Simulation summary

According to HSE06 hybrid DFT, a neutral Cu vacancy (next to 6 Cu and 6 Pt) in Pt7Cu5 (Pmm2) (36-atom cell) has an average DOS within approximately ±0.4 eV of the Fermi level of 0.478 states/eV per atom.
At the r2SCAN meta-GGA level, intermetallic Mg₅Pd₂Cu (Pbam, No. 55) shows an average DOS within approximately ±0.4 eV of the Fermi level of 0.315 states/eV per atom.
According to r2SCAN meta-GGA, a neutral Si vacancy defect (next to 8 Mo and 2 Si) in tantalum molybdenum silicide TaMo₄Si₃ (C2/c, No. 15) (32-atom cell) has an average DOS within approximately ±0.4 eV of the Fermi level of 0.593 states/eV per atom.
At the DFT-LDA level, Co₆HfSi₆TiZr (Fmm2, No. 42) shows an average DOS within approximately ±0.4 eV of the Fermi level of 0.613 states/eV per atom.